Computed values

compound	case	method	distance from Cr to P (the 4 nearest P) [Å]	stretching force constant between Cr and P (the 4 nearest P) [eV/Å²]
zinc-blende BP	Cr_B, defect charge of -1	r2SCAN meta-GGA	2.14	15.4